Calculated properties

HfAu4 (Fmmm) by DFT-HSE06 → volume per atom 18 Å^3/atom
Sc5SbP3Se (Cm) by DFT-PBEsol → calculated Eg 0.0 eV
Cu4In5Sn3 (I-42m) by DFT-HSE06 → formation energy per atom 0.0 eV atom⁻¹
RbNaZnS2 (C2/c), Ag substituting for Zn, 1 in 6 by r2SCAN+D4 → calculated width of the largest electronic gap close to EF 2.277 eV, calculated gap between the highest occupied and lowest unoccupied levels 0.276 eV